triclinic Ta3CrMo2Co3Pt3 (space group P-1) by PET-OMat-S (machine-learned potential) -> bulk modulus B 219 GPa
rhombohedral AlB4N5 (space group R3m) by PET-OMAD-S (machine-learned potential) -> bulk modulus B 307 GPa
Mg2Sc6BO (space group Fm-3m) by PBEsol -> bulk modulus B 80 GPa
Mg2La3In (space group P4/mmm) by SevenNet-0 (machine-learned potential) -> bulk modulus B 40 GPa
rhombohedral Al5P3As2 (space group R3m) by PBEsol -> bulk modulus B 81 GPa
AlPtCu4 (space group F-43m) by PBEsol -> bulk modulus B 177 GPa
tetragonal RuRhPt4Al6 (space group I4/mmm) by PBEsol -> bulk modulus B 192 GPa
tetragonal ScZr2Al (space group P4/mmm) by PET-OMAD-S (machine-learned potential) -> bulk modulus B 82 GPa